ordered GeS₁.₅Se₀.₅, P-for-Se substitution (PSe) in a sheet, 1 of 6 replaced; PBE+D3 (remark: doubtful); vacuum work function 5.94 eV
(101̄0) NiAs-type CrSb surface, 10.4 Å thick; r2SCAN meta-GGA; vacuum work function 5.09 eV
RuNiGeSi (P21), (001) surface, 4.7 Å film; DFT (PBE); vacuum work function 4.66 eV
(0001) Mn₃Sn surface (P6₃/mmc, #194), 6.4 Å thick; DFT (PBEsol); vacuum work function 4.54 eV